Calculated properties

Within BEEF-vdW, a Cl atom occupying an O lattice site (4-fold site) in Mg$_2$BiVO$_6$ [Cmcm, orthorhombic] (1 out of 24) (remark: doubtful: it includes the strain energy of another functional's geometry) is found to have a substitution energy of 3.40 eV.